First-principles data

crystal	space group	experiment	method	remark	formation energy [eV/atom]
tetragonal IrV	-	-	RPA@r2SCAN	-	-0.53
Rb2BiOF5	I4mm	-	DFT (PBEsol)	-	-2.15
Ga$_3$NPSb	#156	-	WC	doubtful: it includes the strain energy of another functional's geometry	-0.01
GaNiPdTi	#216	-	AM05	-	-0.60
Ag$_2$NiSi	#194	-	DFT-LDA	-	-0.04
BiLu$_2$O$_8$Sb	#5	-	BEEF-vdW	-	-2.20
CdHf$_5$	#123	-	HSE06 hybrid DFT	-	0.01
CoHf$_2$	#140	-	DFT (PBEsol)	-	-0.31
Pt$_3$Se$_5$Te	#156	-	BEEF-vdW	-	-0.33
Cd3SnS4	P4/mmm	-	DFT (PBEsol)	-	-0.51
Ga$_2$RhRu	#123	-	r2SCAN meta-GGA	-	-0.58
Al$_3$GaIn$_2$P$_4$Sb$_2$	#8	-	OFR2	doubtful: it includes the strain energy of another functional's geometry	-0.31
CaAs2	P21/m	-	r2SCAN meta-GGA	-	-0.87
Hf2TiNbN4	P3m1	-	DFT (PBEsol)	-	-1.67
BrCs$_5$F$_3$H	#8	-	DFT (PBEsol)	-	-1.98
Cl$_6$InSeTl	#82	-	r2SCAN meta-GGA	-	-0.76
Mo2RuNi	Cmmm	-	HSE06 hybrid DFT	doubtful: it includes the strain energy of another functional's geometry	0.10
V$_2$W	#164	-	PET-MAD-S 1.6 (machine-learned potential)	-	-0.10
C$_2$Ge$_3$Mo$_4$SiSr$_2$	#107	-	r2SCAN meta-GGA	-	-0.31
Rb2PdF2I2	Pmm2	-	SevenNet-0 (machine-learned potential)	-	-1.55
PtRu$_2$Ta	#119	-	rev-vdW-DF2	doubtful: it includes the strain energy of another functional's geometry	-0.38
CoSi	P63/mmc	CoSi (P213): formation enthalpy = -100 kJ/mol (298 K)	MS-B86bl	doubtful: it includes the strain energy of another functional's geometry	-0.29
CCrNZr	#160	-	r2SCAN meta-GGA	not the ground state	-0.92
TaNbN	P-3m1	-	r2SCAN meta-GGA	-	-0.92